When O-site H (site 3 of 4) in YLuGe2O7 (space group C2, #5) (1-in-21 replacement) is calculated with r2SCAN meta-GGA, the total spin magnetic moment of the cell is 1 μB and the maximum site-projected spin moment is 0.092 μB. When Ga-site Pb in Ga2Si2O7 (space group P21/c, #14) (1-in-8 replacement) is calculated with DFT (PBEsol), the total spin magnetic moment of the cell is 0.967 μB and the maximum site-projected spin moment is 0.173 μB. We ran r²SCAN-L on Bi-site Sn in BiInMn2O6 (space group R3, #146) (1-in-4 replacement) and found that its total spin magnetic moment of the cell is 33 μB and its maximum site-projected spin moment is 4.194 μB. When Ti substituting for La in LaCu3S3 (space group R-3) (1 in 4) is calculated with WC, the total spin magnetic moment of the cell is 1 μB and the maximum site-projected spin moment is 0.965 μB. We ran r2SCAN meta-GGA on Cs-site K in CsNdHgSe3 (space group Cmcm, #63) (1-in-6 replacement) and found that its total spin magnetic moment of the cell is 18 μB and its maximum site-projected spin moment is 2.770 μB. We ran vdW-DF2 on Mo-site Zn in 2H-molybdenum disulfide (1-in-18 replacement) (remark: doubtful: the moment doesn't fit the electron count, so bands are partly filled on this k-mesh) and found that its total spin magnetic moment of the cell is 1.668 μB and its maximum site-projected spin moment is 0.187 μB. We ran r2SCAN meta-GGA on a neutral Al vacancy in InGa2AlP4 (space group I-4, #82) (supercell size: 40 atoms) and found that its total spin magnetic moment of the cell is 3 μB and its maximum site-projected spin moment is 0.346 μB. When O-site N in Rb3WO3F3 (space group R3, #146) (1-in-9 replacement) is calculated with DFT (PBEsol), the total spin magnetic moment of the cell is 1 μB. When Si-site In (site 5 of 5) in triclinic CaSi2O5 (1-in-8 replacement) is calculated with DFT (PBEsol), the total spin magnetic moment of the cell is 1 μB and the maximum site-projected spin moment is 0.431 μB. When Si-site Sb (site 2 of 2) in pseudowollastonite-type strontium metasilicate (1-in-6 replacement) is calculated with DFT (PBEsol), the total spin magnetic moment of the cell is 1 μB and the maximum site-projected spin moment is 0.270 μB. We ran DFT (PBEsol) on the neutral Ca self-interstitial in Ca6Sn2NF (space group Fm-3m, #225) (supercell size: 30 atoms) (remark: doubtful: the moment doesn't fit the electron count, so bands are partly filled on this k-mesh) and found that its total spin magnetic moment of the cell is 1.548 μB and its maximum site-projected spin moment is 0.154 μB. When Ta-site Ga in ferroelectric lithium tantalate (with 25% gallium) is calculated with r2SCAN meta-GGA, the total spin magnetic moment of the cell is 2 μB and the maximum site-projected spin moment is 0.612 μB. When Bi-site Pb in Bi2InS4Cl (space group C2/m, #12) (1-in-6 replacement) is calculated with DFT (PBEsol) (remark: doubtful), the total spin magnetic moment of the cell is 0.389 μB and the maximum site-projected spin moment is 0.047 μB. We ran EV93 on I-site Te (3-fold site) in ordered Cs0.4Li0.6I (space group C2/m, #12) (with 6.67% tellurium) and found that its total spin magnetic moment of the cell is 1 μB and its maximum site-projected spin moment is 0.444 μB. When a neutral In-on-Se antisite (3-fold site) in YInSe2 (space group R3m, #160) (supercell size: 28 atoms) is calculated with DFT-LDA (remark: doubtful: the moment doesn't fit the electron count, so bands are partly filled on this k-mesh), the total spin magnetic moment of the cell is 0.508 μB and the maximum site-projected spin moment is 0.101 μB. We ran Hartree-Fock on a neutral Na vacancy in CsNa2Bi (space group R-3m) (32-atom cell) (remark: doubtful) and found that its total spin magnetic moment of the cell is 0.000 μB and its maximum site-projected spin moment is 0.150 μB.